| crystal | symmetry | method | remark | formation energy [eV per atom] |
|---|---|---|---|---|
| GeSiS2Se2 | C2 | PW91 | doubtful: it includes the strain energy of another functional's geometry | -0.38 |